DFT results

We ran r²SCAN on CsCl-type CoFe (remark: doubtful: it includes the strain energy of another functional's geometry) and found that its energy relative to the Amm2 structure is -94.22 meV/atom.
We ran GGA-PBEsol on an isolated sheet of SnSSe (ε_biax = +2% in plane) (remark: doubtful) and found that its electron affinity is 5.49 eV.
When Mo2SSe2Te (space group #11) is calculated with PBE+D3(BJ), the volume is 20.7 Å³/atom.
When VSnS2Se2 (space group #156) is calculated with r²SCAN+D3(BJ), the volume is 22.0 Å³/atom.
We ran PBE+U on Li5V8O16 (space group #2) and found that its lattice constant a is 5.968 Å, its lattice constant b is 6.764 Å and its lattice constant c is 7.936 Å.
We ran PET-OMAD-S (machine-learned potential) on CaIn2Sn (space group P4/mmm) and found that its elastic constant C44 is 24.19 GPa, its Poisson's ratio (Hill average) is 0.288, its longitudinal speed of sound in a polycrystal is 3.399 km/s, its transverse speed of sound in a polycrystal is 1.853 km/s and its elastic Debye temperature is 210.2 K.
When La5Pb3Br (space group P63/mcm) is calculated with r²SCAN, the density of states within about 0.4 eV of the Fermi level is 0.748 states/eV per atom.
We ran r²SCAN+rVV10 on YIn2N3 (space group #164) and found that its formation energy is -0.69 eV/atom.
We ran GGA-PBE on KLaPt2Sb2 (space group Pmm2) (-1.5% biaxial strain in the (001) plane, other dimensions held) and found that its density of states within about 0.2 eV of the Fermi level is 0.548 states/eV per atom, its energy relative to the unstrained cell is 5.206 meV/atom and its mean in-plane stress, positive in tension is -2.113 GPa.
We ran WC on CuGaO2 (space group R3m) (at 3 GPa) and found that its density of states within about 0.2 eV of the Fermi level is 0.344 states/eV per atom and its mean Fermi velocity is 1.875 10⁵ m/s.
When YSc2Al3N6 (space group #12) (ε_biax = +2% in the (001) plane, all other strains zero) is calculated with GGA-PBEsol, the hole mass (harmonic mean over directions) is 0.461 m_e, the energy relative to the unstrained cell is 12.92 meV/atom and the mean in-plane stress, positive in tension is 9.627 GPa.
We ran GGA-PBEsol on Y2PCl3 (space group P4/mmm) and found that its volume is 26.0 Å³/atom.
We ran PET-OMat-S (machine-learned potential) on Fe4CoNi5 (space group #123) and found that its bulk modulus is 174 GPa.
When TiWO4 (space group #65) is calculated with GGA-PBEsol (remark: doubtful: it includes the strain energy of another functional's geometry), the formation energy is -2.52 eV/atom.
When Sr2CdOsO6 (space group #225) is calculated with MACE-MPA-0 (machine-learned potential), the volume is 14.4 Å³/atom.
We ran PBE+D3(BJ) on Bi2Sr2MgCu2O8 (space group #139) (at p = 6 GPa) and found that its change in volume is -5.510 %.